Calculated properties

With ωB97M-V/SMD//B3LYP-D4, we obtain for the aqueous Ti–O cleavage intermediate of Ti(OH)3-OTi(OH)3 (cluster model for TiO2) with F⁻ as the attacking species (6 further explicit waters, etchant at 1 mol/L, a path on which the metal first binds the new group; at this point: with the bond whole and a new group other than water on the metal) a Ti-O Wiberg bond order (bond to the leaving group) of 1.13, an intrinsic atomic orbital charge on the central Ti of 1.53 e, an intrinsic atomic orbital charge on the leaving O of -0.75 e and a Ti-F Wiberg bond order (new bond) of 0.70.